Calculated properties

compound & space group & case & method & remark & surface energy γ [J m-2] \\
\hline
ZrRuAl(10-10) & P-62m & 21.0-Å-thick slab & r²SCAN+SOC & doubtful: it includes the strain energy of another functional's geometry & 1.9 \\